Calculated properties

## rhombohedral Ca3SiO5
r²SCAN+rVV10 results
net magnetic moment: 0.00 μB per atom

## Ni3Sn-type LaAl3 (space group P63/mmc)
r2SCAN results
net magnetic moment: 0.00 μB per atom

## KNa2GdBr6 (space group R3)
r2SCAN results
remark: the magnetic order is undecided
net magnetic moment: 0.70 μB per atom

## Ba2Hf3O8 (space group C2/m)
r2SCAN results
net magnetic moment: 0.00 μB per atom

## Pb27CrSn8Te36 (space group Amm2, #38)
r²SCAN+rVV10 results
remark: the magnetic order is undecided
net magnetic moment: 0.06 μB per atom

## V2SiO5 (space group P-1, #2)
r2SCAN results
remark: the magnetic order is undecided
net magnetic moment: 0.00 μB per atom

## Na5YO4 (space group Pbca, #61)
HSEsol results
net magnetic moment: 0.00 μB per atom

## Cd16Zn16Se31S (space group Imm2, #44)
HSEsol results
net magnetic moment: 0.00 μB per atom

## Pd16B3 (space group C2/c, #15)
r2SCAN results
net magnetic moment: 0.00 μB per atom

## Ba2Cu6As3 (space group C2/m)
r2SCAN results
net magnetic moment: 0.00 μB per atom

## Pr15ScI16O80 (space group C2, #5)
r2SCAN results
remark: 4f moments left out
net magnetic moment: 0.00 μB per atom

## Sc2O2S (space group P6_3/mmc, #194)
r²SCAN+rVV10 results
net magnetic moment: 0.00 μB per atom

## La15BiGa16O48 (space group R32, #155)
HSE06 results
net magnetic moment: 0.00 μB per atom

## MgHgSi2P4 (space group I-4, #82)
r2SCAN results
net magnetic moment: 0.00 μB per atom

## anti-K2NiF4-type Ba4As2O
r²SCAN+rVV10 results
net magnetic moment: 0.00 μB per atom

## La7Ir5 (space group C2/m)
r2SCAN results
net magnetic moment: 0.00 μB per atom

## ZnIn2GeP4 (space group I-42m, #121)
r2SCAN results
net magnetic moment: 0.00 μB per atom

## V5CAs3 (space group P6_3/mcm, #193)
PBEsol results
net magnetic moment: 0.00 μB per atom

## TaNbO4 (space group C2/c, #15)
HSE06 results
net magnetic moment: 0.00 μB per atom

## ZnHfO3 (space group R3c)
r2SCAN results
net magnetic moment: 0.00 μB per atom

## Gd2CoSn6 (space group Cmmm)
r2SCAN results
net magnetic moment: 0.00 μB per atom

## Rb2NiAuO4 (space group Amm2, #38)
r2SCAN results
net magnetic moment: 0.00 μB per atom

## Na7Sr8Mn8TlH48 (space group Imm2, #44)
r2SCAN results
net magnetic moment: 0.17 μB per atom

## KPb3Te4 (space group Cmmm, #65)
r²SCAN+rVV10 results
net magnetic moment: 0.00 μB per atom

## Ba2PtSb2 (space group C2/m, #12)
PBEsol results
net magnetic moment: 0.00 μB per atom

## CuCd2AlTe4 (space group Pmn2_1, #31)
r²SCAN+rVV10 results
net magnetic moment: 0.00 μB per atom

## ZrTa3C4 (space group R-3m, #166)
r2SCAN results
net magnetic moment: 0.00 μB per atom

## Sc6GeTe5 (space group C2/m)
r2SCAN results
net magnetic moment: 0.00 μB per atom

## TbIrIn (space group P-62m, #189)
r2SCAN results
remark: 4f moments left out
net magnetic moment: 0.00 μB per atom

## Ac5Pt2O12 (space group C2/m, #12)
r2SCAN results
net magnetic moment: 0.05 μB per atom

## LuBi12Sc11O48 (space group C2, #5)
r²SCANh results
net magnetic moment: 0.00 μB per atom

## LiGaO2 (space group Pna21)
HSE06 results
net magnetic moment: 0.00 μB per atom